First-principles data

1. CdI2, sheet, two layers, turned 180°, I over a deeper I: PBE+D3(BJ) ionization potential 6.25 eV
2. GeBi2Te4, 2D sheet, bilayer, 0° twist, Te atop Bi: HSE06@PBE ionization potential 5.10 eV
3. MoTe2, sheet, two layers, parallel, Te over Te: rev-vdW-DF2 ionization potential 5.08 eV
4. MoSSe, sheet: rev-vdW-DF2 (remark: doubtful) ionization potential 5.49 eV
5. ZrSeTe, 2D sheet: PBE+D3(BJ) (remark: doubtful) ionization potential 5.45 eV
6. GeSb2Se4, 2D sheet: MS2 (remark: doubtful) ionization potential 4.92 eV
7. InGaSSe, sheet, two layers, parallel, S over a hollow: r2SCAN+D3(BJ) (remark: doubtful) ionization potential 5.52 eV
8. SnS2, 2D sheet, bilayer, 0° twist, S atop Sn: PBEsol+D3 ionization potential 6.80 eV
9. TiS2, 2D sheet: vdW-DF2 ionization potential 6.16 eV
10. WSeTe, 2D sheet, bilayer, 0° twist, Te atop Se: PBE+D3(BJ) (remark: doubtful) ionization potential 5.26 eV
11. SnSSe, 2D sheet, two monolayers stacked with a 180° twist, selenium above sulfur: PBEsol+D3(BJ)+SOC (remark: doubtful) ionization potential 6.16 eV
12. WS2, 2D sheet, bilayer, parallel stacking, S over S: DFT (LDA) ionization potential 5.42 eV
13. WTe2, sheet, two layers, parallel, Te over a hollow: rev-vdW-DF2 (remark: doubtful) ionization potential 4.90 eV
14. PtSe2, 2D sheet, 2L, θ = 180°, Se aligned over a deeper Se atom: HSE06@PBE (remark: doubtful) ionization potential 5.14 eV
15. ordered In0.5Ga0.5S, 2D sheet: r2SCAN+D4 (remark: doubtful) ionization potential 6.83 eV
16. MoSe2, 2D sheet, two monolayers stacked with a 180° twist, selenium above selenium: rev-vdW-DF2 ionization potential 5.55 eV
17. BiSbTe3, 2D sheet, two monolayers stacked with a 180° twist, tellurium above tellurium: PBE+D3 (remark: doubtful) ionization potential 4.99 eV
18. ZrS2, 2D sheet, bilayer, parallel stacking, S over S: DFT-HSE06 ionization potential 7.04 eV
19. ZrSSe, 2D sheet, two monolayers stacked with a 180° twist, sulfur above sulfur: PBE+D3(BJ) ionization potential 5.76 eV
20. BiSnSbS4, 2D sheet, two monolayers stacked with a 180° twist, sulfur above sulfur: DFT (LDA) (remark: doubtful) ionization potential 5.94 eV
21. InSbSeTe2, 2D sheet, two monolayers stacked with a 180° twist, tellurium above selenium: DFT-r2SCAN (remark: doubtful) ionization potential 5.56 eV
22. Sb2SeTe2, sheet, two layers, parallel, Se over a deeper Te: PBE+D3(BJ) (remark: doubtful) ionization potential 4.44 eV
23. Hf2N2IBr, 2D sheet, two monolayers stacked with a 180° twist, iodine above hafnium: r2SCAN+rVV10 (remark: doubtful) ionization potential 5.63 eV
24. SbBiSeTe2, 2D sheet, two monolayers stacked with a 180° twist, tellurium above tellurium: PBE+D3 ionization potential 5.14 eV
25. Bi2Se2Te, sheet: PBE+D3(BJ) ionization potential 5.89 eV
26. InS, sheet, two layers, parallel, S over S: r2SCAN+D3(BJ) ionization potential 6.47 eV
27. MnS2, 2D sheet, bilayer, 0° twist, S atop Mn: DFT-r2SCAN ionization potential 5.76 eV
28. GaS, sheet, two layers, turned 180°, S over Ga: DFT (LDA) ionization potential 6.12 eV
29. ScSbSeTe2, 2D sheet, bilayer, 0° twist, Te atop Se: vdW-DF2 (remark: doubtful: the smearing may have much effect on the result) ionization potential 5.86 eV
30. WSe2, 2D sheet, bilayer, 0° twist, Se atop W: HSE06@PBE (remark: doubtful) ionization potential 5.13 eV
31. BiSbSe3, 2D sheet: vdW-DF-C09 (remark: doubtful) ionization potential 5.69 eV
32. CoCl2, sheet, two layers, parallel, Cl over Cl: rev-vdW-DF2 ionization potential 6.38 eV